{"formula": "monoclinic Ag₅Au₅Sn₂", "sg": "No. 12", "xc": "r²SCAN", "ε″ (interband, 3 eV)": 6.3, "ε″ (interband, 5 eV)": 4.3}